DFT results

With SOGGA, we obtain for the (110) face of Ba3Rh (No. 63) (12.2-Å-thick slab) (remark: doubtful: it includes the strain energy of another functional's geometry) a surface energy of 0.55 J/m².
With r²SCAN, we obtain for the (11-20) surface of Sn2AsTe (R3m) (4.1 Å film) a surface energy of 0.26 J/m².
Calculations on the (100) face of Mo2Sb3 (No. 12) (17.8-Å-thick slab) with GGA-PBEsol yield a surface energy of 0.71 J/m².
Calculations on the (110) face of Cr5Ir (No. 123) (4.0-Å-thick slab) with optB88-vdW (remark: doubtful: it includes the strain energy of another functional's geometry) yield a surface energy of 3.09 J/m².
Calculations on the (100) surface of Pb2SeTe (Pmmn) (17.7 Å film) with r²SCAN (remark: doubtful) yield a surface energy of 0.26 J/m².
With HSE12, we obtain for the (110) face of SrSnS2 (No. 31) (11.7-Å-thick slab) (remark: doubtful: it includes the strain energy of another functional's geometry) a surface energy of 0.62 J/m².
Calculations on the (010) surface of W2Ga2Al7 (C2/m) (4.1 Å film) with GGA-PBEsol yield a surface energy of 1.58 J/m².
Calculations on the (010) face of Ca2Cu2Ga (No. 15) (5.6-Å-thick slab) with r²SCAN yield a surface energy of 0.87 J/m².
Calculations on the (100) face of CdSbP (No. 5) (8.8-Å-thick slab) with HSE yield a surface energy of 0.48 J/m².
Calculations on the (101) face of rutile tungsten dioxide (No. 136) (4.7-Å-thick slab) with HSE (remark: doubtful: it includes the strain energy of another functional's geometry) yield a surface energy of 1.11 J/m².
Calculations on the (100) surface of Cr5Mn (C2/m) (12.6 Å film) with PET-OMat-S (machine-learned potential) yield a surface energy of 3.24 J/m².
With LDA, we obtain for the (100) face of PdZn3 (No. 139) (5.5-Å-thick slab) (remark: doubtful: it includes the strain energy of another functional's geometry) a surface energy of 1.62 J/m².
With HSE, we obtain for the (101) face of RuRh4Al5 (No. 123) (8.7-Å-thick slab) (remark: doubtful: it includes the strain energy of another functional's geometry) a surface energy of 2.93 J/m².
With r²SCAN, we obtain for the (11-20) surface of Mg4PtPdGe2 (P-6m2) (6.6 Å film) a surface energy of 0.99 J/m².
Calculations on the (100) surface of Zr2Co2Au (P4/mbm) (10.4 Å film) with HSE (remark: doubtful: it includes the strain energy of another functional's geometry) yield a surface energy of 2.05 J/m².
Calculations on the (100) face of W2B3 (No. 44) (9.1-Å-thick slab) with GGA-PBEsol yield a surface energy of 3.73 J/m².